Calculated properties

r²SCAN run on Fe4CoPd (P4/mmm) finished: electronic density of states near the Fermi level (within about 0.2 eV) = 0.678 states/eV per atom, spin polarization ratio near the Fermi energy = -65.58 %, largest single-site spin moment (m_max) = 3.001 Bohr magnetons
rVV10 run on PdNb2Se6 (C2/m) finished: electronic density of states near the Fermi level (within about 0.2 eV) = 0.196 states/eV per atom
r2SCAN+SOC run on Zn2PdPt3Y2 (P3m1) finished: electronic density of states near the Fermi level (within about 0.2 eV) = 0.389 states/eV per atom
AM05 run on Ga3AlAsSb3 (P3m1), biaxially strained by +2% in the (0001) plane finished: electronic density of states near the Fermi level (within about 0.2 eV) = 0.044 states/eV per atom